Computed values

When Ba3Fe2WO9 (P63mc) is calculated with r2SCAN+U, the density is 6.90 g/cm³ and the energy above competing phases is -16 meV/atom. We ran r2SCAN+rVV10 on sodium orthoantimonate (P2/c) and found that its density is 4.42 g/cm³, its energy above competing phases is -104 meV/atom and its cohesive energy is 4.07 eV/atom. When HfRhSi (Pnma) is calculated with r2SCAN, the density is 10.97 g/cm³, the energy above competing phases is -60 meV/atom, the cohesive energy is 6.61 eV/atom and the states at Fermi level is 0.64 per eV per atom. When Na2Tl3Bi (C2/m) is calculated with r2SCAN+rVV10, the density is 8.57 g/cm³, the energy above competing phases is 35 meV/atom, the cohesive energy is 2.19 eV/atom and the states at Fermi level is 0.29 per eV per atom. We ran r2SCAN on strontium titanate (Amm2) and found that its density is 5.10 g/cm³, its energy above competing phases is -47 meV/atom and its cohesive energy is 6.45 eV/atom. Experimentally, SrTiO3 (Pm-3m) has a density of 5.122 g/cm³ (293 K). We ran r2SCAN on Sc4CP2 (R-3m) and found that its density is 3.23 g/cm³, its energy above competing phases is 189 meV/atom, its cohesive energy is 5.40 eV/atom and its states at Fermi level is 0.12 per eV per atom. When BaIrIn4 (Pmma) is calculated with rev-vdW-DF2, the density is 8.57 g/cm³, the energy above competing phases is -9 meV/atom and the states at Fermi level is 0.33 per eV per atom. When 1T-zirconium diselenide is calculated with rev-vdW-DF2, the density is 5.48 g/cm³ and the energy above competing phases is -90 meV/atom. Measurements on it find a density of 5.47 g/cm³. When Ti3C2N (Immm) is calculated with r2SCAN, the density is 5.08 g/cm³, the energy above competing phases is -5 meV/atom, the cohesive energy is 7.02 eV/atom and the states at Fermi level is 0.25 per eV per atom. We ran rev-vdW-DF2 on matlockite-type barium fluorochloride and found that its density is 4.60 g/cm³ and its energy above competing phases is -52 meV/atom. In experiments on BaClF (P4/nmm), the density is 4.51 g/cm³ (tetragonal, 291 K). We ran PBEsol on Ti10Sn3Sb3 (P-62m) and found that its density is 6.77 g/cm³, its energy above competing phases is 16 meV/atom and its states at Fermi level is 1.01 per eV per atom. When Sc2Ir6B (Fm-3m) is calculated with r2SCAN, the density is 16.20 g/cm³, the energy above competing phases is -116 meV/atom, the cohesive energy is 7.16 eV/atom and the states at Fermi level is 0.39 per eV per atom. We ran PBEsol on AuPb3 (I-42m) and found that its density is 12.81 g/cm³ and its states at Fermi level is 0.46 per eV per atom. When it is measured, the density is 12.8 g/cm³ (tetragonal). We ran r2SCAN+rVV10 on Dy3GaO6 (Cmc21) and found that its density is 8.28 g/cm³ and its energy above competing phases is -5 meV/atom. When Nb3Mo2Ru (P-3m1) is calculated with r2SCAN, the density is 9.67 g/cm³, the energy above competing phases is 1 meV/atom, the cohesive energy is 6.38 eV/atom and the states at Fermi level is 0.61 per eV per atom. We ran r2SCAN on Sc2InTe (P63/mmc) and found that its density is 5.40 g/cm³, its energy above competing phases is 145 meV/atom, its cohesive energy is 3.99 eV/atom and its states at Fermi level is 0.67 per eV per atom. We ran r2SCAN+U on K2Cu3Ge5O14 (P-1) and found that its density is 4.37 g/cm³ and its energy above competing phases is 16 meV/atom. We ran PBEsol on Nd6Zn5 (I4/mmm) and found that its density is 7.32 g/cm³, its energy above competing phases is 3 meV/atom and its states at Fermi level is 1.09 per eV per atom. We ran r2SCAN on Mg3Ru2 (P4132) and found that its density is 5.54 g/cm³, its energy above competing phases is -136 meV/atom, its cohesive energy is 3.68 eV/atom and its states at Fermi level is 0.36 per eV per atom. We ran r2SCAN on Sc2Mg2Rh (I4/mmm) and found that its density is 3.90 g/cm³, its energy above competing phases is 4 meV/atom, its cohesive energy is 3.83 eV/atom and its states at Fermi level is 0.54 per eV per atom. We ran r2SCAN on Cu2AlBS4 (I-4) and found that its density is 3.76 g/cm³ and its energy above competing phases is 11 meV/atom. When CuTa2Te4 (Pm) is calculated with vdW-DF3-opt2, the density is 9.17 g/cm³, the energy above competing phases is 33 meV/atom and the states at Fermi level is 0.42 per eV per atom. We ran r2SCAN+rVV10 on Cu7Ag3 (P4/mmm) and found that its density is 9.81 g/cm³, its energy above competing phases is 50 meV/atom, its cohesive energy is 3.79 eV/atom and its states at Fermi level is 0.29 per eV per atom. When strontium zirconium selenide (Pnma) is calculated with r2SCAN, the density is 5.26 g/cm³, the energy above competing phases is 12 meV/atom and the cohesive energy is 4.90 eV/atom. We ran r2SCAN on ScAg2In4 (I4/mmm) and found that its density is 7.75 g/cm³, its energy above competing phases is 183 meV/atom, its cohesive energy is 2.84 eV/atom and its states at Fermi level is 0.46 per eV per atom. We ran rev-vdW-DF2 on ZrInAl (I41/amd) and found that its density is 6.49 g/cm³, its energy above competing phases is 19 meV/atom and its states at Fermi level is 0.29 per eV per atom. When Ra2Mn2Sb2O (P63/mmc) is calculated with r2SCAN+rVV10, the density is 6.78 g/cm³, the energy above competing phases is -21 meV/atom and the cohesive energy is 3.97 eV/atom. We ran r2SCAN+D4 on ZnMoTeO6 (P21212) and found that its density is 5.38 g/cm³ and its energy above competing phases is 7 meV/atom. In the lab, it shows a density of 5.3 g/cm³ (orthorhombic, directly measured, not from cell). When iron chromium sulfide (C2/m) is calculated with r2SCAN, the density is 4.06 g/cm³, the energy above competing phases is 30 meV/atom and the cohesive energy is 4.25 eV/atom. In experiments on FeCr2S4 (daubréelite, Fd-3m), the density is 3.866 g/cm³ (X-ray density). When YB2C2 (P4/mbm) is calculated with r2SCAN, the density is 4.39 g/cm³, the energy above competing phases is -48 meV/atom, the cohesive energy is 6.88 eV/atom and the states at Fermi level is 0.18 per eV per atom. We ran r2SCAN+rVV10 on ordered In0.75Al0.25P (I-42m) and found that its density is 4.27 g/cm³, its energy above competing phases is 2 meV/atom and its cohesive energy is 3.68 eV/atom. We ran r2SCAN on Cu2Ga2Te3S (C2) and found that its density is 5.68 g/cm³, its energy above competing phases is 31 meV/atom and its cohesive energy is 3.31 eV/atom.